ZrCoZn in P-62m was studied in PBEsol+DMFT, where its maximum PM-phase persistent d-shell moment equals 0.256 Bohr magnetons, its largest unscreened (instantaneous) d-shell local moment equals 1.409 Bohr magnetons and its mass enhancement m*/m equals 1.222. Ti3B4 in Immm was studied in PBEsol+DMFT, where its maximum PM-phase persistent d-shell moment equals 0.085 Bohr magnetons and its largest unscreened (instantaneous) d-shell local moment equals 1.574 Bohr magnetons. Within PBEsol+DMFT, RuSn2 in I4/mcm is found to have a maximum PM-phase persistent d-shell moment of 0.123 Bohr magnetons and a largest unscreened (instantaneous) d-shell local moment of 1.456 Bohr magnetons. Within PBEsol+DMFT, CrPd3 in Pm-3m is found to have a maximum PM-phase persistent d-shell moment of 4.143 Bohr magnetons and a largest unscreened (instantaneous) d-shell local moment of 4.261 Bohr magnetons. Re4FeSi3 in I4/mcm was studied in PBEsol+DMFT, where its maximum PM-phase persistent d-shell moment equals 0.893 Bohr magnetons, its largest unscreened (instantaneous) d-shell local moment equals 1.952 Bohr magnetons and its mass enhancement m*/m equals 1.728. Within PBEsol+DMFT, a (110)-oriented L21 TiFe2Al surface (6.1-Å-thick slab) is found to have a maximum PM-phase persistent d-shell moment of 0.842 Bohr magnetons, a largest unscreened (instantaneous) d-shell local moment of 1.922 Bohr magnetons and a mass enhancement m*/m of 1.873. Within PBEsol+DMFT, RhNi2Te6 in P-31m is found to have a maximum PM-phase persistent d-shell moment of 0.053 Bohr magnetons, a largest unscreened (instantaneous) d-shell local moment of 1.141 Bohr magnetons and a mass enhancement m*/m of 1.086. V3Pd6Cu2Ag in Cmmm was studied in PBEsol+DMFT, where its maximum PM-phase persistent d-shell moment equals 0.823 Bohr magnetons, its largest unscreened (instantaneous) d-shell local moment equals 2.129 Bohr magnetons and its mass enhancement m*/m equals 1.525. Within PBEsol+DMFT, a (110)-oriented RuCoCu2 surface in P4/mmm (3.5-Å-thick slab) is found to have a maximum PM-phase persistent d-shell moment of 1.612 Bohr magnetons, a largest unscreened (instantaneous) d-shell local moment of 1.843 Bohr magnetons and a mass enhancement m*/m of 4.168. Within PBEsol+DMFT, Pd substituting for Fe in LiLa2FeO6 in R-3 (1 in 4) (remark: not the ground state) is found to have a maximum PM-phase persistent d-shell moment of 2.817 Bohr magnetons and a largest unscreened (instantaneous) d-shell local moment of 3.089 Bohr magnetons. TiV2Sn in P42/mmc was studied in PBEsol+DMFT, where its maximum PM-phase persistent d-shell moment equals 0.603 Bohr magnetons and its largest unscreened (instantaneous) d-shell local moment equals 2.026 Bohr magnetons. A (001) film of TiIn (about 10 Å thick ({10-10} on the underlying hexagonal axes), with Cd for the outermost In) was studied in PBEsol+DMFT, where its maximum PM-phase persistent d-shell moment equals 0.930 Bohr magnetons, its largest unscreened (instantaneous) d-shell local moment equals 1.899 Bohr magnetons and its mass enhancement m*/m equals 1.686. In_Mn in B2 NiMn (1 in every 16 substituted) was studied in PBEsol+DMFT, where its maximum PM-phase persistent d-shell moment equals 3.658 Bohr magnetons and its largest unscreened (instantaneous) d-shell local moment equals 3.787 Bohr magnetons. a (110)-oriented TiAu2Cu surface in P4/mmm (6.3-Å-thick slab) was studied in PBEsol+DMFT, where its maximum PM-phase persistent d-shell moment equals 0.644 Bohr magnetons, its largest unscreened (instantaneous) d-shell local moment equals 1.741 Bohr magnetons and its mass enhancement m*/m equals 1.528. Sb substituting for Ga in V2GaC in P63/mmc (1 in 8) was studied in PBEsol+DMFT, where its maximum PM-phase persistent d-shell moment equals 0.161 Bohr magnetons and its largest unscreened (instantaneous) d-shell local moment equals 1.805 Bohr magnetons. The (001) surface of VSnS4 in P21/c (9.3 Å film) was studied in PBEsol+DMFT, where its maximum PM-phase persistent d-shell moment equals 2.331 Bohr magnetons and its largest unscreened (instantaneous) d-shell local moment equals 2.670 Bohr magnetons. Within PBEsol+DMFT, W3VS7Te in P1 is found to have a maximum PM-phase persistent d-shell moment of 0.274 Bohr magnetons and a largest unscreened (instantaneous) d-shell local moment of 1.807 Bohr magnetons. Within PBEsol+DMFT, Co_Cu in CuInSiTe4 in I-4 (1 in every 5 substituted) is found to have a maximum PM-phase persistent d-shell moment of 1.910 Bohr magnetons and a largest unscreened (instantaneous) d-shell local moment of 1.988 Bohr magnetons. Fe6ZrGe4 in R-3m was studied in PBEsol+DMFT (remark: not the ground state), where its maximum PM-phase persistent d-shell moment equals 1.607 Bohr magnetons, its largest unscreened (instantaneous) d-shell local moment equals 2.241 Bohr magnetons and its mass enhancement m*/m equals 3.843. Within PBEsol+DMFT, a (110)-oriented NiTaO4 surface in I41md (4.6-Å-thick slab) is found to have a maximum PM-phase persistent d-shell moment of 1.018 Bohr magnetons and a largest unscreened (instantaneous) d-shell local moment of 1.367 Bohr magnetons. Within PBEsol+DMFT, neutral Vac_Co in Ti3NbRu3Co in Amm2 (32-atom supercell) is found to have a maximum PM-phase persistent d-shell moment of 0.712 Bohr magnetons and a largest unscreened (instantaneous) d-shell local moment of 1.736 Bohr magnetons. Within PBEsol+DMFT, Mg2CoAs2O8 in P-1 is found to have a maximum PM-phase persistent d-shell moment of 2.887 Bohr magnetons and a largest unscreened (instantaneous) d-shell local moment of 2.913 Bohr magnetons. a (110)-oriented MnAlSi surface in I4mm (4.2-Å-thick slab) was studied in PBEsol+DMFT, where its maximum PM-phase persistent d-shell moment equals 2.050 Bohr magnetons and its largest unscreened (instantaneous) d-shell local moment equals 2.637 Bohr magnetons. Within PBEsol+DMFT, P substituting for As (next to 6 Hf) in MnHfAs2 in P-3m1 (25% P) is found to have a maximum PM-phase persistent d-shell moment of 3.046 Bohr magnetons and a largest unscreened (instantaneous) d-shell local moment of 3.305 Bohr magnetons.